Formula  Space group  Method  Result
Ni8Ge2P  No. 71  r2SCAN meta-GGA  electrons per atom (filled shells, P 3p) 3.8; band centre from the Fermi level (filled shells, P 3p) -5.92 eV
YVFe2 intermetallic  No. 123  r2SCAN meta-GGA  electrons per atom (filled shells, Y 4d) 2.5; band centre from the Fermi level (filled shells, Y 4d) -1.62 eV; electrons per atom (filled shells, V 3d) 3.9; band centre from the Fermi level (filled shells, V 3d) -2.14 eV; electrons per atom (filled shells, Fe 3d) 6.7; band centre from the Fermi level (filled shells, Fe 3d) -2.67 eV
Sc2NiZn  P4/mmm  r2SCAN meta-GGA  electrons per atom (filled shells, Sc 3d) 2.0; band centre from the Fermi level (filled shells, Sc 3d) -1.86 eV; electrons per atom (filled shells, Ni 3d) 8.9; band centre from the Fermi level (filled shells, Ni 3d) -2.12 eV; electrons per atom (filled shells, Zn 3d) 9.9; band centre from the Fermi level (filled shells, Zn 3d) -7.22 eV
Sr2Ag3Zn4Al  P-4m2  r2SCAN meta-GGA  electrons per atom (filled shells, Ag 4d) 9.9; band centre from the Fermi level (filled shells, Ag 4d) -5.20 eV; electrons per atom (filled shells, Zn 3d) 10; band centre from the Fermi level (filled shells, Zn 3d) -7.48 eV; electrons per atom (filled shells, Al 3p) 3.2; band centre from the Fermi level (filled shells, Al 3p) -2.34 eV
MnCoPdAl intermetallic  No. 216  r2SCAN meta-GGA  electrons per atom (filled shells, Al 3p) 2.6; band centre from the Fermi level (filled shells, Al 3p) -3.53 eV
BaIrCuAl5  Imm2  r2SCAN meta-GGA  electrons per atom (filled shells, Ba 5p) 5.9; band centre from the Fermi level (filled shells, Ba 5p) -13.23 eV; electrons per atom (filled shells, Ir 5d) 8.3; band centre from the Fermi level (filled shells, Ir 5d) -3.26 eV; electrons per atom (filled shells, Cu 3d) 9.7; band centre from the Fermi level (filled shells, Cu 3d) -3.96 eV
Sc3Ni2Ga7  Cmmm  r2SCAN meta-GGA  electrons per atom (filled shells, Ga 4p) 2.3; band centre from the Fermi level (filled shells, Ga 4p) -3.30 eV
barium yttrium chromium fluoride Ba2YCr2F11  No. 145  r2SCAN+U  electrons per atom (filled shells, Ba 5p) 5.9; band centre from the valence band top (filled shells, Ba 5p) -12.33 eV; electrons per atom (filled shells, Y 4d) 1.0; band centre from the valence band top (filled shells, Y 4d) -5.97 eV; electrons per atom (filled shells, Cr 3d) 4.3; band centre from the valence band top (filled shells, Cr 3d) -1.44 eV
potassium chromium fluoride K2CrF5  No. 62  r2SCAN+U  electrons per atom (filled shells, K 3p) 6.0; band centre from the valence band top (filled shells, K 3p) -11.38 eV; electrons per atom (filled shells, Cr 3d) 3.9; band centre from the valence band top (filled shells, Cr 3d) -1.99 eV; electrons per atom (filled shells, F 2p) 5.7; band centre from the valence band top (filled shells, F 2p) -3.37 eV
BiPaSe4  P2/m  r2SCAN+rVV10  electrons per atom (filled shells, Bi 6s) 2.0; band centre from the valence band top (filled shells, Bi 6s) -9.70 eV; electrons per atom (filled shells, Bi 6p) 2.2; electrons per atom (filled shells, Pa 6d) 2.7; electrons per atom (filled shells, Pa 5f) 1.6; band centre from the valence band top (filled shells, Pa 5f) -0.95 eV
WDyO4Cl  No. 12  r2SCAN meta-GGA  electrons per atom (filled shells, Cl 3p) 5.5; band centre from the valence band top (filled shells, Cl 3p) -1.04 eV
mercury iron chloride HgFeCl2  No. 12  r2SCAN+U+rVV10  electrons per atom (filled shells, Hg 5d) 10; band centre from the valence band top (filled shells, Hg 5d) -5.17 eV; electrons per atom (filled shells, Fe 3d) 6.2; band centre from the valence band top (filled shells, Fe 3d) -5.42 eV; electrons per atom (filled shells, Cl 3p) 5.6; band centre from the valence band top (filled shells, Cl 3p) -4.87 eV
Ca2ZnSbP  P21/m  r2SCAN+rVV10  electrons per atom (filled shells, Zn 3d) 10; band centre from the valence band top (filled shells, Zn 3d) -7.61 eV; electrons per atom (filled shells, Sb 5s) 1.8; band centre from the valence band top (filled shells, Sb 5s) -9.36 eV; electrons per atom (filled shells, Sb 5p) 4.8; band centre from the valence band top (filled shells, Sb 5p) -2.30 eV
Ba3Fe2InO9  P-3m1  r2SCAN+U  electrons per atom (filled shells, Ba 5p) 5.9; band centre from the Fermi level (filled shells, Ba 5p) -10.08 eV; electrons per atom (filled shells, Fe 3d) 5.6; band centre from the Fermi level (filled shells, Fe 3d) -5.66 eV; electrons per atom (filled shells, In 5s) 0.5; band centre from the Fermi level (filled shells, In 5s) -5.76 eV
beta-uranyl dihydroxide  -  r2SCAN+rVV10  electrons per atom (filled shells, H 1s) 0.3; band centre from the valence band top (filled shells, H 1s) -5.22 eV
C18H9N5  P-1  r2SCAN+rVV10  electrons per atom (filled shells, C 2p) 2.6; band centre from the valence band top (filled shells, C 2p) -5.08 eV; electrons per atom (filled shells, H 1s) 0.6; band centre from the valence band top (filled shells, H 1s) -6.28 eV; electrons per atom (filled shells, N 2p) 3.6; band centre from the valence band top (filled shells, N 2p) -3.99 eV
Sr2Pd4In3  Cmce  r2SCAN meta-GGA  electrons per atom (filled shells, Pd 4d) 9.5; band centre from the Fermi level (filled shells, Pd 4d) -3.00 eV; electrons per atom (filled shells, In 5s) 1.3; band centre from the Fermi level (filled shells, In 5s) -5.82 eV; electrons per atom (filled shells, In 5p) 2.3; band centre from the Fermi level (filled shells, In 5p) -2.61 eV
PuAm2O6  P-3m1  r2SCAN+U  electrons per atom (filled shells, Pu 6d) 1.3; band centre from the Fermi level (filled shells, Pu 6d) -4.31 eV; electrons per atom (filled shells, Pu 5f) 4.7; band centre from the Fermi level (filled shells, Pu 5f) -1.94 eV; electrons per atom (filled shells, Am 6d) 1.2; band centre from the Fermi level (filled shells, Am 6d) -4.24 eV
double perovskite AlSr2SbO6  -  r2SCAN meta-GGA  electrons per atom (filled shells, O 2p) 5.2; band centre from the valence band top (filled shells, O 2p) -2.32 eV
C8H4FNO2  No. 14  r2SCAN+rVV10  electrons per atom (filled shells, N 2p) 3.6; band centre from the valence band top (filled shells, N 2p) -6.04 eV; electrons per atom (filled shells, F 2p) 5.3; band centre from the valence band top (filled shells, F 2p) -5.92 eV
platinum copper indium boride Pt4Cu2In2B  No. 139  r2SCAN meta-GGA  electrons per atom (filled shells, Pt 5d) 9.0; band centre from the Fermi level (filled shells, Pt 5d) -4.09 eV; electrons per atom (filled shells, Cu 3d) 9.7; band centre from the Fermi level (filled shells, Cu 3d) -3.24 eV; electrons per atom (filled shells, In 5s) 1.2; band centre from the Fermi level (filled shells, In 5s) -7.05 eV
Au2NbVS4  P-6m2  r2SCAN meta-GGA  electrons per atom (filled shells, Au 5d) 9.6; band centre from the Fermi level (filled shells, Au 5d) -4.13 eV; electrons per atom (filled shells, Nb 4d) 4.2; band centre from the Fermi level (filled shells, Nb 4d) -3.31 eV; electrons per atom (filled shells, V 3d) 3.9; band centre from the Fermi level (filled shells, V 3d) -2.58 eV
Ti3RhPd2 intermetallic  No. 47  r2SCAN meta-GGA  electrons per atom (filled shells, Ti 3d) 2.8; band centre from the Fermi level (filled shells, Ti 3d) -1.94 eV; electrons per atom (filled shells, Rh 4d) 8.3; band centre from the Fermi level (filled shells, Rh 4d) -3.10 eV; electrons per atom (filled shells, Pd 4d) 9.2; band centre from the Fermi level (filled shells, Pd 4d) -3.93 eV
Zn4O9As2  No. 14  r2SCAN meta-GGA  electrons per atom (filled shells, Zn 3d) 9.9; band centre from the valence band top (filled shells, Zn 3d) -4.30 eV; electrons per atom (filled shells, As 4s) 0.5; band centre from the valence band top (filled shells, As 4s) -9.23 eV; electrons per atom (filled shells, As 4p) 1.2; band centre from the valence band top (filled shells, As 4p) -5.36 eV